First-principles data

rev-vdW-DF2 run on Fe_5 cluster on a 1T-HfS2 monolayer, lowest-energy structure found, unreacted with the surface (remark: the same calculation in r2SCAN+rVV10 missed its lab check; rests on an intact structure that is metastable against reacting with the surface; a cluster reacted with the surface in this method; the flat form isn't level) finished: splitting energy into 3-atom + 2-atom adsorbed clusters = 0.14 eV
PBEsol on HSE06 geometries run on corundum (aluminum oxide), zirconium incorporated on the aluminum sublattice neighboring hafnium incorporated on the aluminum sublattice, charge +1, spin 1/2, about C3 symmetry, nucleus: Al with 6 O at 1.81 to 2.01 Å, 3.65 Å from the atom with the most spin, mean of 3 alike finished: quadrupole coupling constant CQ(²⁷Al) = 2.48 MHz, net spin within the atom's Voronoi cell = 0.002 electrons
HSE06 run on low quartz (silica), interstitial sodium neighboring boron incorporated on the silicon sublattice, charge +1, spin 1/2, about C1 symmetry, nucleus: O with 2 Si at 1.60 to 1.62 Å, 2.5 Å from the atom with the most spin (remark: not fully relaxed) finished: ¹⁷O principal hyperfine coupling constant (smallest in magnitude) = -5.81 MHz, intermediate-magnitude principal value of the ¹⁷O hyperfine tensor = -5.94 MHz, ¹⁷O HFC principal value Aii (greatest in magnitude) = -39.2 MHz, core correction A1c to the ¹⁷O Fermi-contact hyperfine coupling = 8.78 MHz
harmonic transition-state theory on rev-vdW-DF2 run on reaction Sc(Me-amd)Cp2* + H* → Sc(Me-amd)(Cp)* + CpH* on Sc/Si-terminated ScSi(010) (axes c < a < b), Me-amd: N,N'-dimethylacetamidinate (remark: this method missed its lab check on barriers; an adsorbate's ring lies on the surface, and has nearly left its metal; the path may rise further; only an estimate, as no saddle converged) finished: log10 of the site-normalized forward rate constant in s⁻¹ at unit coverages, 200 °C = -9.2, log10 of the site-normalized forward rate constant in s⁻¹ at unit coverages, 300 °C = -5.3, log10 of the site-normalized forward rate constant in s⁻¹ at unit coverages, 400 °C = -2.5
r²SCAN run on hafnon (hafnium silicate), phosphorus incorporated on the silicon sublattice neighboring nitrogen incorporated on the oxygen sublattice, charge 0, Cs symmetry, local vibrational mode: the 2nd highest of 2, in a phonon gap (remark: may lie within the host's longitudinal optical band) finished: kinetic energy distribution (KED) fraction for the P atom in the defect = 0.25, kinetic energy distribution (KED) fraction for the N atom in the defect = 0.24, fraction of the mode's kinetic energy on an O atom 1.57 Å from the defect's P (largest fraction among 3 such atoms) = 0.10, kinetic energy distribution (KED) fraction for the 2nd most contributing of 3 O atoms located 1.57 Å from the defect P = 0.10, fraction of the mode's kinetic energy on an O atom 1.57 Å from the defect's P (3rd largest fraction among 3 such atoms) = 0.07, vibration angle of the defect's P atom with respect to the c-axis = 0 degrees
HSE06+D3(BJ) run on W_Hf near the interface of monolayer WS2 capped with amorphous HfO2, distance to interface 1 = 5.7 Å, in a-HfO2, O coordination number 6 (remark: one site in one model) finished: total spin magnetization in charge state +1 = 1 μB, d(W–O), shortest bond of the W atom, q = +1 = 1.761 Å, net atomic charge on the W atom from IAO population analysis, charge state +1 = 1.83 e, largest atomic Hirshfeld spin population, on W, charge state +1 = 0.74 μB
r²SCAN-D4//ωB97X-D3(BJ) run on the reactant complex of the gas-phase protolysis Ti(CH3O)3Br + CH3OH → Ti(CH3O)4 + HBr, singlet (remark: not checked against measurements) finished: enthalpy at 298 K with respect to the infinitely separated reactants = -44.9 kJ/mol
r²SCAN run on amorphous Ga-Zn oxide (Ga:Zn = 2:1), O atom (bonded to 2 Ga and 1 Zn; 3.12 Å from the defect) at an O vacancy (charge +2; the missing O was bonded to 2 Ga and 2 Zn; nearest metals Ga at 2.1 Å, Zn at 2.2 Å, Ga at 2.4 Å, Ga at 3.5 Å and Zn at 3.5 Å) (remark: such values missed their lab check; a learned potential made the glass; includes a lasting rearrangement of the glass) finished: ¹⁷O C_Q = 5.35 MHz, η (EFG) = 0.56
PBEsol run on pristine Ir(111) slab, band of the antisymmetric N-C stretch of CH3 bonded to N (mixed with the rock of CH3 bonded to N; the higher in wavenumber of 2 such; 3 modes per cell) at the reacting site after the step Hf(NMe2)4 → Hf(NMe2)3* + NMe2*, 1.0 nm² supercell (remark: not checked against measurements; the product may have lower forms) finished: IIR per cell (E ⊥ surface) = 7.7 km/mol
r²SCAN+rVV10 run on hydroxylated bixbyite In2O3(111), with 3.4 bridging OH per nm², N atom (in C6H18N3Sn; bonded to 2 C and Sn) of the adsorbed product of the step O-H* + Sn(NMe2)4 → O-Sn(NMe2)3* + HNMe2, coverage 0.56 per nm² (remark: the product may have lower forms) finished: bond distance R(N–C) = 1.45 Å, bond distance R(N–Sn) = 2.03 Å, height h above the top non-H atom of the adsorbate-free slab = 3.6 Å
RPBE//rev-vdW-DF2 run on Si3H8* + Cl* → SiH3SiH2SiH2* + HCl* on CoSi2(111) (Si termination, precovered with 9.0 Cl per nm²), 1.12 nm² surface supercell (remark: not checked against measurements; the surface itself rearranges; the layer rearranges into a higher form than its reference, and a lower one may exist; may include a further rebuilding of the surface) finished: surface reaction energy ΔE, each adsorbate in its own cell = 1.33 eV
optB88-vdW on rev-vdW-DF2 geometries run on pristine (0001) facet of Co, ordered monolayer of the carboxylic acid C12H22O2 (R-COOH → RCOO* + ½ H2, R = undec-10-enyl), surface density 4.76 molecules per nm², 1 in each cell (remark: this kind of calculation missed its lab check; such changes were mostly too negative; noisy by about 0.05 eV) finished: Φ_coated − Φ_uncoated = -1.18 eV